Simulation summary

## zircon-type ZrSiO4 (space group I41/amd, no. 141), Au_i migration, q=-1
r2SCAN meta-GGA results
migration barrier (along [0 0 1]): 0.31 eV
upper bound on the migration barrier (in all three dimensions): 0.60 eV

## 3C-silicon carbide (space group F-43m, no. 216), Ga_i migration, q=+3
HSE06 hybrid DFT results
migration barrier (in all three dimensions): 2.81 eV

## Mo (space group Im-3m), Ge migration by the vacancy mechanism, bcc, on Mo's site, paired with a vacancy of Mo
r2SCAN meta-GGA results
migration barrier (in all three dimensions): 1.61 eV
top of the highest hop in which the guest moves: 0.40 eV
activation energy of diffusion: 4.25 eV
vacancy formation energy: 3.07 eV
solute-vacancy binding energy (positive if they attract): 0.44 eV

## CdTe (space group F-43m), C migration by the interstitial mechanism, zinc-blende, charge 0, unpaired electrons: 2
HSE06 hybrid DFT results
remark: If the spin changes on the way, to 0 unpaired electrons, the barrier in r2SCAN could be as low as 0.78 eV; If the spin changes on the way, to 0 unpaired electrons, the barrier in HSE06 could be as low as 0.80 eV
migration barrier (in all three dimensions): 1.00 eV

## HfO2, O migration by the vacancy mechanism, polar orthorhombic, charge +2
RPA+ on r²SCAN's orbitals results
remark: not checked against measurements
migration barrier (one hop, over the shortest distance, 2.52 Å): 0.59 eV

## calcium oxide, V_Ca migration, q=-2
r2SCAN meta-GGA results
remark: not checked against measurements
migration barrier (one hop, over the shortest distance, 3.39 Å): 2.02 eV

## SnO2 (space group P42/mnm), La migration by the interstitial mechanism, rutile, charge +3
r2SCAN meta-GGA results
remark: The lowest form's or the saddle's largest moves, in the smaller cell and then in HSE06, add up to over 0.8 Å, so HSE06's value is less sure
migration barrier (in all three dimensions): 2.13 eV

## monoclinic zirconia, vacancy-assisted diffusion of substitutional germanium on zirconium sites, q=-4
HSE06 hybrid DFT results
remark: this method missed its lab check
migration barrier (along [0 0 1]): 2.72 eV

## α-quartz silica (space group P3221, no. 154), Mg_i migration, q=+2
HSE06 hybrid DFT results
migration barrier (along [0 0 1]): 0.10 eV

## germanium, As_i migration, q=0, unpaired electrons: 1
RPA+ on r²SCAN's orbitals results
remark: The program warned of lost_moment
migration barrier (in all three dimensions): 0.10 eV

## gallium phosphide, Co_i migration, q=+1, unpaired electrons: 2
r2SCAN meta-GGA results
migration barrier (in all three dimensions): 0.59 eV

## zinc blende boron arsenide, vacancy-assisted diffusion of substitutional silicon on boron sites, q=-2
RPA+ on r²SCAN's orbitals results
remark: r2SCAN's own value at that k-point differs by 0.41 eV from that with the cell's usual sampling, so the defect's levels disperse or its state differs; this method missed its lab check
migration barrier (in all three dimensions): 3.65 eV